Simulation summary

Ba4HIN2 (space group #166) by AM05 -> lowest Γ-point phonon frequency excluding acoustic modes (imaginary reported as negative) 24.15 1/cm
thallium lead sulfide Tl2Pb2S3 (space group #12), +2% biaxial strain in the (001) plane by r2SCAN+rVV10 -> lowest Γ-point phonon frequency excluding acoustic modes (imaginary reported as negative) 31.63 1/cm
intermetallic Sc3CuNi2 (space group #123) by vdW-DF -> atomic volume 16.5 A^3/atom
MgZn3S4 (space group P-43m), -3% biaxial strain in the (001) plane by DFT-PBEsol -> strain energy 10.23 meV per atom, direction-averaged in-plane stress σ_ip (positive for tension) -2.600 GPa